When a surface Mo atom (bonded to 2 O and 10 Mo, and to N of the adsorbate; 1.0 Å below the adsorbate-free surface's top heavy atom) beside intact adsorbed ZrCp(NMe2)3 on half-monolayer (2×1) phase of O in triply coordinated sites on Mo(110) (θ = 0.89 nm⁻²) is calculated with r²SCAN ΔSCF on r²SCAN+rVV10 geometries (remark: its lab check passed, but had no case like this; at best metastable, as a reacted form is lower), the core-level Mo 3d5/2 binding energy (from the Fermi level, calibrated to one measured line) is 228.32 eV, the core-level Mo 3d5/2 binding-energy shift (relative to the substrate's own line) is 0.42 eV, the initial-state part of the Mo 3d5/2 shift (relative to the substrate's own line) is 0.44 eV and the final-state (screening) part of the Mo 3d5/2 shift (relative to the substrate's own line) is -0.02 eV. We ran r²SCAN ΔSCF on a Mo atom (bonded to 3 O at 2.05 to 2.25 Å and 7 Mo at 2.60 to 3.19 Å; in the electrode's outer plane) in a stack of monoclinic HfO2(010) between Mo(110) electrodes with 5.6 more O per nm² (remark: atoms' shifts narrowly missed their lab check; one small model of the interface) and found that its core-level Mo 3d5/2 binding energy (from the Fermi level, calibrated to one measured line) is 228.54 eV and its core-level Mo 3d binding-energy shift (relative to the mean line inside the electrode) is 0.41 eV. We ran PBEsol ΔSCF on r²SCAN+rVV10 geometries on a Mo atom (in C10H23MoN3; bonded to 3 N, and to O of the surface) of the adsorbed product of the step O-Mo(NtBu)2(NMe2)* + O → O-Mo(NtBu)2(NMeCH2)* + OH (earlier: Mo(NtBu)2(NMe2)2 binds at O-H and loses NMe2 as HNMe2) on hydroxylated α-cristobalite SiO2(101) (single silanols, 4.9 OH/nm²) (θ = 0.61 nm⁻²) (remark: its lab check passed, but had no case like this; its calibration, in a metal, may not carry over; the product may have lower forms; about the mean of a spin-split line; less sure for a transition metal in a compound) and found that its core-level Mo 3d5/2 binding energy (from the vacuum level of the adsorbate-free surface, calibrated to one measured line) is 235.30 eV. When a Mo atom (bonded to 1 O at 2.14 Å, 8 Mo at 2.64 to 3.17 Å and 1 Nb at 3.13 Å; bonded to the added Nb; in the electrode's outer plane) at Nb on Al's site (2.1 Å into the amorphous Al2O3 from the electrode's outer plane) in a stack of Mo(110)/a-Al2O3/Mo(110) stack with 6.2 extra O atoms per nm² is calculated with PBEsol ΔSCF on r²SCAN geometries (remark: atoms' shifts narrowly missed their lab check; one small model of the interface; the stack has a lower, rebuilt form), the core-level Mo 3d5/2 binding energy (from the Fermi level, calibrated to one measured line) is 228.11 eV, the core-level Mo 3d binding-energy shift (relative to the mean line inside the electrode without the defect) is -0.02 eV, the initial-state part of the Mo 3d shift (relative to the mean line inside the electrode without the defect) is 0.12 eV and the final-state (screening) part of the Mo 3d shift (relative to the mean line inside the electrode without the defect) is -0.14 eV.